rev-vdW-DF2 run on Ag in place of one Ti atom 1.3 Å below the Si-terminated C49-TiSi2(021) surface, axes a < c < b, Ag relaxes off the site (remark: the real surface would probably be partly covered by its own adatoms) finished: height of Ag above the clean surface's top atoms = 0.10 Å, displacement of Ag from the lattice site = 1.41 Å, distance from Ag to the nearest Si = 2.54 Å, Bader charge of Ag = -0.16 e, largest displacement of a host atom = 0.24 Å